DFT results

DFT (r2SCAN) predicts that tetragonal MgGaAl2 [P4/mmm, no. 123] has an unscreened free-carrier plasma energy ħω_p of 9.78 eV, a lowest plasmon energy of 14.37 eV, a quasi-static Q_LSPR (−ε_1/ε_2) at 633 nm of 1.5, a solar absorptance α_s (opaque) of 14 %, a visible transmittance T_vis at a film thickness of 10 nm of 8 % and an energy width ΔE of the hyperbolic window of 0.00 eV.